Computed values

Formula; Symmetry; Theory; Largest lasting moment of a d shell in the paramagnet [μB]; Largest instantaneous moment of a d shell [μB]; Mass enhancement of the quasiparticles
Hf5Os4Co; P4/mmm; PBEsol+DMFT; 0.459; 1.498; 1.328